Calculated properties

DFT-LDA gives tetragonal VWO₅ (I4mm, tetragonal) an average volume per atom of 16.2 Å³/atom.